Simulation summary

1. near-interface O dangling bond back-bonded to two Al for amorphous Al$_2$O$_3$ on monolayer MoS$_2$, 1.8 angstroms inside the Al$_2$O$_3$ (amorphous) from interface 1: TASK (remark: one site in one model; one charge is only metastable; the glass itself may hold the carrier; the same calculation in HSE06 missed its lab check) defect level (0/-1) above the valence band edge of monolayer MoS$_2$ -0.18 eV